{"compound": "low-density a-InGaZnO₄ model with ρ = 5.53 g·cm⁻³", "system": "O atom (bonded to 3 In at 2.07 to 2.22 Å), quenched sample no. 4, free of defects", "method": "r2SCAN", "remark": "such values missed their lab check; a learned potential made the glass", "quadrupole coupling C_Q of ¹⁷O [MHz]": 3.65, "field-gradient asymmetry η": 0.74}